r2SCAN predicts that a neutral Sc-on-Mo antisite in CaSc2MoO6 (R3) (40-atom cell, from the pure elements) has a formation energy E_f of -5.8 eV.